DFT results

HSE predicts that the (110) surface of CdHg2Te3 (space group F222) (6.0 Å film) has an electron affinity of 4.09 eV. HISS gives the (010) face of La5PAs4 (space group Immm, orthorhombic) (9.1 Å film) (remark: doubtful: this k-mesh is coarse for a metal) an electron affinity of 3.69 eV. r2SCAN-L predicts that the (110) face of Mg2Si3O8 (space group C2/m, monoclinic) (9.4 Å film) has an electron affinity of 2.64 eV. r2SCAN+D3(BJ) gives the (010) face of alpha-HGaO2 (7.4 Å film) an electron affinity of 3.70 eV. GGA-PBEsol predicts that the (100) face of Cs2NiCl5 (space group I4mm, tetragonal) (14.4 Å film) has an electron affinity of 5.59 eV. HSE gives the (110) surface of CaSnO3 (space group Cmcm) (12.0 Å film) an electron affinity of 3.35 eV. rVV10 gives a free-standing 2D crystal of LaFAt2 (space group R3m, rhombohedral) (3 layers) (remark: doubtful: the result may have an error that comes from the set-up or the analysis) an electron affinity of 3.82 eV. r²SCAN predicts that the (11-20) face of In4P3As (space group R3m, rhombohedral) (4.2 Å film) has an electron affinity of 3.50 eV. PBEsol+D3 gives the (001) surface of Rb2CdO2 (space group Pbcn) (9.4 Å film) an electron affinity of 1.53 eV. GGA-PBEsol gives the (010) face of Cu2CdGeS3Se (space group Cm, monoclinic) (11.7 Å film) an electron affinity of 4.65 eV. optB88-vdW predicts that a free-standing 2D crystal of MnPt3O8 (space group R-3m, rhombohedral) (2 layers) (remark: not the ground state) has an electron affinity of 6.34 eV. r²SCAN gives a free-standing 2D crystal of Zr2S3Se (space group Pmn21, orthorhombic) (2 layers) (remark: doubtful) an electron affinity of 5.33 eV. HSE gives the (10-11) face of Li6UO6 (space group R-3m, rhombohedral) (15.5 Å film) an electron affinity of 1.59 eV. HSE03 gives the (010) face of ZrVS4 (space group Pc, monoclinic) (12.0 Å film) (remark: doubtful) an electron affinity of 5.77 eV. DFT-LDA gives the (010) face of SrAu2SnSe4 (space group I222, orthorhombic) (11.8 Å film) an electron affinity of 4.57 eV. In the lab, AlAs (zincblende, F-43m) shows an electron affinity of 3.5 eV (298 K). PBEsol+SOC predicts that the (110) face of AlAs (8.0 Å film) has an electron affinity of 4.27 eV. GGA-PBEsol gives a (100) film of MgBiS2Br (about 13 Å thick (on the ordered crystal's own axes), with Sb for the outermost Bi) an electron affinity of 4.50 eV. r²SCAN gives the (100) face of In5P2As3 (space group I-4m2, tetragonal) (8.5 Å film) an electron affinity of 3.94 eV. rVV10 predicts that a free-standing 2D crystal of Zr3Ti2S10 (space group C2/m, monoclinic) (1 layer) has an electron affinity of 5.74 eV. r²SCAN predicts that the point defect Vac_Cl^0 (next to 3 Cd) in a sheet of MgCd2Cl6 (27-atom cell) (remark: doubtful) has an electron affinity of 4.78 eV. r²SCAN predicts that the (110) face of Al3PAs2 (space group Cmc21, orthorhombic) (11.9 Å film) has an electron affinity of 3.68 eV. HISS+SOC predicts that the (11-20) face of Th2N2S (space group P-3m1, trigonal) (8.0 Å film) has an electron affinity of 1.68 eV. r2SCAN+SOC gives the (110) surface of K2NaRhF6 (space group Fm-3m) (11.8 Å film) an electron affinity of 3.11 eV. DFT-LDA gives a free-standing 2D crystal of Sn2Pt2SSe7 (space group Cm, monoclinic) (1 layer) (remark: doubtful) an electron affinity of 4.89 eV.